Calculations on a Hf atom (bonded to 1 H at 2.01 Å and 5 O at 2.04 to 2.37 Å; bonded to the added H; 2.9 Å into the monoclinic HfO2(001) from the electrode's outer plane) at H on O's site (1.6 Å into the monoclinic HfO2(001) from the electrode's outer plane) in a stack of Ti3AlC(001)/monoclinic HfO2(001)/Ti3AlC(001) with r2SCAN ΔSCF (remark: atoms' shifts narrowly missed their lab check; one small model of the interface; the stack's own moments are left out; without the defect, a final state screened by an electron from the metal, up to 1 eV under the poorly screened one; a final state screened by an electron from the metal, up to 1 eV under the poorly screened one; the frozen core made Hf's shifts 21% too large in test molecules) yield a defect-induced shift in the Hf 4f binding energy of the same atom of -0.62 eV.

With PBEsol ΔSCF on r2SCAN geometries, we obtain for the Y_Hf-F_O complex in ordered Hf0.5Zr0.5O2 (Pc, no. 7) (polar orthorhombic phase, Hf and Zr in alternate (001) planes, charge 0, on the O site with 2 Hf at 2.04 to 2.13 Å and 1 Zr at 2.17 Å, atom: Hf with 6 O at 2.03 to 2.22 Å and 1 F at 2.22 Å, 2.2 Å from the defect) (remark: such values missed their lab check, which had only other elements; the frozen core may make Hf's shifts 10 to 20% too large) a change in hafnium 4f binding energy from its perfect-crystal value of 0.19 eV.

With HSE06 ΔSCF, we obtain for a Hf atom (bonded to 6 O at 2.04 to 2.24 Å and 1 Hf at 3.73 Å; 2.1 Å from the defect's centre; 6.0 Å into the amorphous HfO2 from the other interface) at an O vacancy (charge 0; 4.4 Å into the amorphous HfO2 from the interface) in a stack of amorphous HfO2 on an amorphous In3GaZn2O8 substrate (remark: atoms' shifts narrowly missed their lab check; one small model of the interface; the frozen core made Hf's shifts 21% too large in test molecules) a core-level shift (CLS) of Hf 4f from its mean binding energy inside the pristine (defect-free) amorphous HfO2 of -0.70 eV.